## B19 PtV
DFT-r2SCAN results
magnetization M: 0.00 Bohr magnetons per atom

## HfZrPt2GeSi (space group P21/m)
r2SCAN+D4 results
enthalpy of formation: -1.12 eV atom⁻¹